Simulation summary

According to r2SCAN+U, cubic BiNi2O4 (bismuth nickel oxide) (#227) has a magnetization of 0.44 T and a spin polarisation at the Fermi level of -72 %. According to r2SCAN+rVV10, trigonal Cs2Ce2TeS3 (#156) has a magnetization of 0.086 T. At the r²SCAN level, V3FeCo4 (Amm2) shows a magnetization of 0.45 T and a spin polarisation at the Fermi level of 53 %. According to r2SCAN+U, Ca2NiCoO6 (I4/m) has a magnetization of 0.34 T and a spin polarisation at the Fermi level of 100 %. At the r²SCAN level, orthorhombic BaCu2Ge3O9·H2O (#63) shows a magnetization of 0.11 T. According to r2SCAN+U, trigonal NaNpTaO6 (sodium neptunium tantalum oxide) (#163) has a magnetization of 0.090 T. At the r2SCAN+rVV10 level, RbTl2NpCl8 (P2/m) shows a magnetization of 0.063 T and a spin polarisation at the Fermi level of 84 %. At the r2SCAN+U level, monoclinic UB4O8 (#15) shows a magnetization of 0.21 T. According to r2SCAN+U+rVV10, trigonal KBiMnCl6 (potassium bismuth manganese chloride) (#163) has a magnetization of 0.22 T. According to r2SCAN+U, KNp(SO4)2 (P-1) has a magnetization of 0.29 T. According to r²SCAN, orthorhombic FeNi5Pt6 intermetallic (#71) has a magnetization of 0.75 T and a spin polarisation at the Fermi level of -64 %. At the r²SCAN level, TiNbRhAu (P4mm) shows a magnetization of 0.11 T and a spin polarisation at the Fermi level of 24 %. At the r2SCAN+U level, cubic GdNi2O4 (gadolinium nickel oxide) (#227) shows a magnetization of 1.40 T and a spin polarisation at the Fermi level of 100 %. As measured, YCu3Mn4O12 (Im-3) has a saturation moment per atom of 0.47 μB. According to r2SCAN+U, A-site-ordered perovskite YCu3Mn4O12 has a magnetization of 0.61 T and a spin polarisation at the Fermi level of 100 %. According to r²SCAN, orthorhombic HfFeCo intermetallic (#74) has a magnetization of 0.80 T and a spin polarisation at the Fermi level of -32 %. At the r2SCAN+U level, triclinic CaPuO2(SeO3)2 (#2) shows a magnetization of 0.13 T. At the r2SCAN+U level, rhombohedral RbNa2UCl6 (rubidium sodium uranium chloride) (#146) shows a magnetization of 0.12 T. According to r²SCAN, tetragonal Co4Pt5 intermetallic (#139) has a magnetization of 0.96 T and a spin polarisation at the Fermi level of -47 %. According to r2SCAN+U, Nb3VO8 (Cm) has a magnetization of 0.22 T and a spin polarisation at the Fermi level of 49 %. According to r²SCAN, monoclinic Na3CeSn2S6 (sodium cerium tin sulfide) (#12) has a magnetization of 0.029 T and a spin polarisation at the Fermi level of 9 %. According to r2SCAN+rVV10, monoclinic VP5O15 (#7) has a magnetization of 0.088 T. According to r²SCAN, orthorhombic MnNi14Zn intermetallic (#38) has a magnetization of 0.88 T and a spin polarisation at the Fermi level of -68 %. At the r²SCAN level, orthorhombic CuCdPu2O8 (copper cadmium plutonium oxide) (#65) shows a magnetization of 0.23 T. At the r²SCAN level, orthorhombic Sr8Pd3In4N5 (strontium palladium indium nitride) (#71) shows a magnetization of 0.018 T and a spin polarisation at the Fermi level of -51 %.